| Formula | Case | Functional | Remark | Size of the quadrupole coupling C_Q of ²H (mean over the 3 sites where its O is bonded to 1 In, 1 Ga and 1 Zn) [MHz] | Size of the quadrupole coupling C_Q of ²H (mean over the 3 sites where its O is bonded to 1 In and 1 Zn) [MHz] | Size of the quadrupole coupling C_Q of ²H (mean over the 4 sites where its O is bonded to 1 In and 2 Zn) [MHz] |
|---|---|---|---|---|---|---|
| amorphous phase of InGaZnO4 (3 K/ps quench) | hydroxyl's H at interstitial H (charge +1) | HSE06 on r2SCAN geometries | such values missed their lab check, which had only other elements; a learned potential made the glass; some sites include a lasting rearrangement of the glass | 0.237 | 0.243 | 0.221 |